Simulation summary

Within PBEsol ΔSCF on r²SCAN geometries, interstitial H in zinc-blende ZnS [F-43m, No. 216] (charge -1, atom: S with 4 Zn at 2.31 to 2.67 Å, 4.5 Å from the defect) (remark: such values missed their lab check, which had only other elements) is found to have a S 2p core-level binding energy shift from the defect-free crystal of -0.64 eV.